Simulation summary

crystal, case, functional, remark, "E_seg,min (from a bulk Mo substitutional site, negative if bound) [eV]"
Mn impurity at the bcc-Mo Σ11(332)[1-10] STGB, one segregated atom for every 0.93 nm² of boundary, RPBE, the same calculation in r2SCAN missed its lab check, -0.64